Computed values

Formula	Symmetry	Theory	Enthalpy of formation [eV atom⁻¹]	experiment
Mg2ZnS3	Cmc2_1, No. 36	DFT (r2SCAN)	-1.42	-
ScAl7N8	Cm	r2SCAN+rVV10	-1.66	-
SrPtGe2	Immm, No. 71	DFT (r2SCAN)	-0.76	-
Sc2TiPt3	P4/mmm	DFT (r2SCAN)	-1.15	-
orthorhombic ferric molybdate	-	r2SCAN+U+rVV10	-1.81	Fe2Mo3O12 (P21/c): formation enthalpy = -702 kcal/mol (298 K)
CaAs2O6	P-31m, No. 162	r2SCAN+rVV10	-2.00	-
Zr2Zn3Al	R-3m	DFT (r2SCAN)	-0.45	-
BiGeTe3	R-3, No. 148	r2SCAN+rVV10	-0.19	-
Zn4Al	R-3m	DFT (r2SCAN)	0.03	-
InGeSe3	R-3, No. 148	r2SCAN+rVV10	-0.52	-
CuNb2Te4	P21/m	r2SCAN+rVV10	-0.45	-
K2Mn3S4	P2/c	DFT (r2SCAN)	-1.31	-
CuHgInTe3	Cm, No. 8	hybrid DFT (HSE06)	-0.37	-
tetragonal cesium bifluoride	-	rev-vdW-DF2	-2.35	formation enthalpy = -2.343 eV/atom (298 K)
MnVO4	Imma, No. 74	r2SCAN+U+rVV10	-2.20	-
Ni2BiS	Pmma, No. 51	DFT (r2SCAN)	-0.24	-